## Ru<sub>2</sub>MoNiAl<sub>4</sub> (P4mm)
PET-OMat-S (machine-learned potential) results
atomic volume: 13.6 A^3/atom

## IrMn7 (Fm-3m), -0.5% uniaxial strain along [001]
r2SCAN meta-GGA results
remark: doubtful
E<sub>strain</sub>: 0.043 meV/atom
uniaxial stress (+ tensile, − compressive): -0.076 GPa

## AgScS2 (P3m1)
r2SCAN meta-GGA results
B<sub>0</sub>: 74 GPa

## Zr<sub>3</sub>Ti<sub>2</sub>VNi<sub>2</sub> (C2)
SG4 results
calculated bandgap: 0.00 eV

## Ge<sub>3</sub>SiC (Cm)
GGA-PBEsol results
atomic volume: 17.3 A^3/atom

## BaCaNH (P6<sub>3</sub>mc), [0001] axis strained uniaxially by +2.4%
DFT-LDA results
remark: doubtful
reciprocal of the direction-averaged inverse hole effective mass: 1.756 mₑ

## CoPdNi (Imm2), -1.6% biaxial strain in the (001) plane
GGA-PBEsol results
remark: doubtful: differences from other cells or methods may come from unequal k-meshes, smearings or other settings
MCA energy (positive for easy-axis anisotropy): -0.016 meV/atom
MCA energy density (+ easy axis, − easy plane): -0.223 MJ/m³

## Co3PdPt2 (Amm2)
HISS results
calculated bandgap: 0.00 eV

## ZrTiO4 (P-421m), -1% uniaxial strain along [001]
GGA-PBEsol results
ε<sub>s</sub>: 181.0
measured: unstrained ZrTiO4 (disordered (high-temperature form), Pbcn): static permittivity 42.4 (ceramic, at 8.3 GHz, 94% dense, quenched, cation-disordered)

## YV<sub>2</sub>Ru<sub>3</sub> (P4/mmm), P = 9 GPa
GGA-PBEsol results
DOS within ~0.2 eV of E<sub>F</sub>: 0.896 states/eV per atom

## CdZn4S2Se3 (R3m), +2.4% biaxial strain in the (0001) plane
HSE06 hybrid DFT results
calculated minimum vertical band gap: 2.196 eV
E<sub>strain</sub>: 9.320 meV/atom
avg. in-plane stress (+ = tension): 2.862 GPa

## GdCuSTe (R-3m), [0001] axis strained uniaxially by -1%
GGA-PBEsol results
mean strain normal to the load axis: 0.326 %

## C<sub>8</sub>H<sub>16</sub>N<sub>2</sub>O<sub>8</sub>S<sub>2</sub> (P-1), [001] axis strained uniaxially by -0.5%
HSE06+D3 results
electron effective mass: 3.76 mₑ

## TiPt<sub>6</sub>Ge<sub>6</sub> (P6/mmm)
MS1 results
DOS within ~0.4 eV of E<sub>F</sub>: 0.600 states/eV per atom
spin polarization near the Fermi level: 18.29 %
max. atomic spin moment m<sub>s</sub>: 0.962 Bohr magnetons

## GaSCl (Amm2), +0.75% (001) biaxial strain
SCAN+rVV10 results
reciprocal of the direction-averaged inverse hole effective mass: 1.594 mₑ
E<sub>strain</sub>: 0.544 meV/atom
avg. in-plane stress (+ = tension): 0.449 GPa

## Pt<sub>4</sub>Al<sub>5</sub>Ge (Cmmm)
r2SCAN meta-GGA results
enthalpy of formation: -0.71 eV atom⁻¹

## MgLuNi<sub>2</sub>P<sub>2</sub> (P-3m1)
HSE06 hybrid DFT results
enthalpy of formation: -0.98 eV atom⁻¹

## ScNb2Al4 (I4/mmm)
r2SCAN meta-GGA results
atomic volume: 17.8 A^3/atom

## In<sub>5</sub>P<sub>2</sub>Sb<sub>3</sub> (Immm), under +1.12% shear between [100] and [001]
PET-MAD-S 1.6 (machine-learned potential) results
E<sub>strain</sub>: 0.356 meV/atom
shear stress τ: 0.427 GPa

## TiTaNiAl<sub>5</sub> (P4/mmm)
GGA-PBEsol results
single-crystal elastic constant C13: 76.49 GPa
single-crystal elastic constant C33: 224.1 GPa
single-crystal elastic constant C44: 87.13 GPa
max. atomic spin moment m<sub>s</sub>: 0.375 Bohr magnetons
Poisson's ratio (Voigt–Reuss–Hill average): 0.257
longitudinal acoustic velocity (polycrystalline average): 6.334 km/s

## RbIBr<sub>2</sub> (R-3m), [0001] axis strained uniaxially by -1.2%
HSE06 hybrid DFT results
electron effective mass: 0.80 mₑ

## C<sub>5</sub>H<sub>4</sub>F<sub>2</sub>OS<sub>2</sub> (C2/c)
HSE06+D3 results
calculated minimum vertical band gap: 4.520 eV

## ZnGe<sub>2</sub>O<sub>5</sub> (C2/c)
r2SCAN meta-GGA results
atomic volume: 11.3 A^3/atom

## Ti<sub>2</sub>CoSi<sub>2</sub> (P4/mbm)
HSE06 hybrid DFT results
single-crystal elastic constant C33: 317.8 GPa
single-crystal elastic constant C44: 147.9 GPa
Poisson's ratio (Voigt–Reuss–Hill average): 0.214
longitudinal acoustic velocity (polycrystalline average): 8.362 km/s
isotropic aggregate V<sub>S</sub>: 5.042 km/s
θ<sub>D</sub> from the mean sound velocity: 698.6 K